Simulation summary

compound  space group  case  theory  remark  result
phenacite-type Ge3N4  -  neutral N monovacancy (VN) (site 2 of 2), 28-atom simulation cell  LDA  -  calculated largest spacing between adjacent energy levels near the Fermi level 1.256 eV; calculated occupied-unoccupied gap 0.000 eV
tetragonal manganese niobium oxide MnNbO4 (100) surface  I-4m2  slab thickness = 7.9 Å  PBE  -  mean distance to the closest neighbouring atom 1.899 angstrom; film thickness (nucleus to nucleus) 6.639 angstrom; minimum distance between any two atoms 1.790 angstrom
monoclinic titanium tungsten silicide Ti3WSi8  C2  Si-site In (InSi) (next to 2 Si and 4 Ti), 1 of 24 replaced  PBEsol  doubtful  unit-cell edge length a 3.513 angstrom; unit-cell edge length b 13.43 angstrom; c 7.177 angstrom
orthorhombic intermetallic MnCo3 (110) surface  Pmmm  slab thickness = 4.0 Å  vdW-DF  doubtful: the cells may differ in a second way, such as a distortion that only some of them made, so their differences needn't come from the stated change  DOS within ~0.2 eV of E_F 1.036 states/eV per atom; spin polarization P close to the Fermi level -70.62 %; largest local magnetic moment (spin contribution) 3.857 μ_B